First-principles data

DFT (r2SCAN) predicts that Ba₃Rh₄In₄ (I4̄3m, cubic) has a N_5d(EF) of Ba in states/(eV·Ba atom) of 0.54, a N_4d(EF) of Rh in states/(eV·Rh atom) of 0.89, a N_5s(EF) of In in states/(eV·In atom) of 0.099 and a N_5p(EF) of In in states/(eV·In atom) of 0.64.

DFT (r2SCAN) gives BaYAg2 (P4/mmm) an E_f of -0.24 eV atom⁻¹.

hybrid DFT (HSE06) gives C₁₇H₁₆N₂ (P1̄, triclinic) a computed Eg^dir of 3.65 eV and a computed Eg (with SOC) of 3.58 eV.

DFT (r2SCAN) gives CeY2Cu2Al7 (R-3m) a ρλ product along the least favorable axis of 36.4 ×10⁻¹⁶ Ω m².

r2SCAN+U+rVV10 shifted to the HSE06 gap predicts that Mn(HF₂)F₃ (C2/c, monoclinic) has a long-wavelength limit of the optical refractive index n∞ of 1.66, an optical permittivity ε_opt of 2.77, a real refractive index (589 nm) of 1.70, a long-wavelength birefringence of 0.182, a birefringence value (Δn) at λ = 589 nm of 0.200 and a V-number of 25.

r2SCAN+rVV10 gives Fr₂LiTlBr₆ (Fm3̄m, cubic) a mean Bader atomic volume of francium of 41.8 Å3, a mean Bader atomic volume of lithium of 4.0 Å3, a mean Bader atomic volume of thallium of 19.1 Å3 and a mean Bader atomic volume of bromine of 37.4 Å3.

DFT (r2SCAN) predicts that ZrCu₇Ga₅ (Imm2, orthorhombic) has a ρλ product along the least favorable axis of 18.7 ×10⁻¹⁶ Ω m².

r2SCAN + SOC gives CuAuAl₂Te₄ (I4̄, tetragonal) a depth of the split-off band below the valence-band maximum of 0.47 eV, a magnitude of the valence-band spin splitting of 0.00 meV, a k-linear spin-splitting coefficient of the valence band of 0.17 eV Å, a conduction-band spin splitting of 0.00 meV and a conduction-band spin-splitting coefficient α of 0.08 eV Å.

DFT (r2SCAN) gives Na₃AsF₆ (P2₁/c, monoclinic) a mh* (∥ b) of 8.0 m_e, a hole effective mass perpendicular to the ab plane of 18 m_e and a mh* along a of 24 m_e.

DFT (r2SCAN) predicts that starovaite (KCu₅V₃O₁₃) has a V–O nearest-neighbor distance of 1.66 Å, a Cu–O nearest-neighbor distance of 1.87 Å and a K–O nearest-neighbor distance of 2.75 Å.

DFT (r2SCAN) gives PtCu₂Zn (P4/mmm, tetragonal) (remark: metallic, and in good metals electrons carry most of the heat) a bulk-to-shear modulus ratio of 2.48, a longitudinal elastic wave velocity (vl) of 4.71 km s⁻¹, a speed of sound (transverse waves) of 2.41 km s⁻¹, a mean sound velocity vm of 2.70 km s⁻¹, a Debye temp. of 343 K and a κL,min of 0.97 W m⁻¹ K⁻¹.

DFT (r2SCAN) predicts that BeGaAlSe₄ (I4̄, tetragonal) has a modulus of the gallium nuclear quadrupole coupling e²Qq/h of 4.91 MHz, a Ga NQR frequency ν_NQR (highest line) of 2.46 MHz, an electric field gradient Vzz at Al of 0.60 ×10²¹ V/m², an asymmetry parameter of the electric field gradient at Al of 0.00, a modulus of the aluminum nuclear quadrupole coupling e²Qq/h of 2.13 MHz and an Al NQR frequency ν_NQR (highest line) of 0.639 MHz.